First-principles data

Crystal & Space group & Functional & Modulus of elasticity in shear [GPa] & Young modulus [GPa] \\
\hline
Fe3Al3Si2 & P-1 & r²SCAN & 105 & 257 \\